First-principles data

## MgAg(100) (Pm-3m) grown on MgTiO3(01-12) (R-3)
r²SCAN+rVV10 results
minimum distance across the interface d_min: 1.97 angstrom
interfacial dipole: 0.50 eV

## Pm-3m Fe4N(110) on Fd-3m La2Hf2O7(110)
r²SCAN+rVV10 results
minimum distance across the interface d_min: 1.96 angstrom
interfacial dipole: 1.51 eV

## Zr(0001) (P63/mmc) grown on Y2Si2O7(110) (C2/m)
r²SCAN+rVV10 results
minimum distance across the interface d_min: 2.21 angstrom
interfacial dipole: 1.87 eV

## Pm-3m NdHg(100) on I41/amd ThCl4(001)
r²SCAN+rVV10 results
minimum distance across the interface d_min: 2.82 angstrom
interfacial dipole: -0.59 eV

## HgIn(01-12) (R-3m) grown on Y2O3(110) (Ia-3)
r²SCAN+rVV10 results
minimum distance across the interface d_min: 2.21 angstrom
interfacial dipole: 1.93 eV

## FeCo(110) (Pm-3m) grown on Bi2Se3(0001) (R-3m)
r²SCAN+rVV10 results
minimum distance across the interface d_min: 2.39 angstrom
interfacial dipole: -0.27 eV

## ThN(100) (Fm-3m) grown on MgSc2S4(110) (Fd-3m)
r²SCAN+rVV10 results
minimum distance across the interface d_min: 2.17 angstrom

## Pm-3m ScPt3(100) on I4/mmm Ca4As2O(001)
r²SCAN+rVV10 results
minimum distance across the interface d_min: 2.53 angstrom
interfacial dipole: 2.62 eV

## Ta(110) (Im-3m) grown on Zn2SiO4(21-31) (R-3)
r²SCAN+rVV10 results
minimum distance across the interface d_min: 1.98 angstrom
interfacial dipole: 1.01 eV

## IrSi(010) (Pnma) grown on ZnGeAs2(101) (I-42d)
r²SCAN+rVV10 results
minimum distance across the interface d_min: 2.39 angstrom
interfacial dipole: 0.38 eV

## Ho(0001) (P63/mmc) grown on InSiTe3(0001) (P-31m)
r²SCAN+rVV10 results
minimum distance across the interface d_min: 2.87 angstrom
interfacial dipole: -1.18 eV

## P6/mmm SrAg5(0001) on I-42m Ag2ZnSnS4(103)
r²SCAN+rVV10 results
minimum distance across the interface d_min: 2.47 angstrom
interfacial dipole: -1.35 eV

## Bi(0001) (R-3m) grown on MnSe(100) (Fm-3m)
r²SCAN+rVV10 results
minimum distance across the interface d_min: 3.25 angstrom
interfacial dipole: -0.19 eV

## PtCoO2(11-20) (R-3m) grown on SnSe(100) (Pnma)
r²SCAN+rVV10 results
minimum distance across the interface d_min: 2.29 angstrom
interfacial dipole: 0.66 eV

## Fd-3m C(111) on P4bm Ba2TiSi2O8(100)
r²SCAN+rVV10 results
minimum distance across the interface d_min: 1.41 angstrom

## YB2(11-20) (P6/mmm) grown on Cu2CdGeSe4(001) (I-42m)
r²SCAN+rVV10 results
minimum distance across the interface d_min: 2.02 angstrom
interfacial dipole: -1.53 eV